Si: the Si(001) surface with 1 C, 2 O and 3 H added, structure 29b2e8 by PBEsol → E − E$_{initial}$ 0.68 eV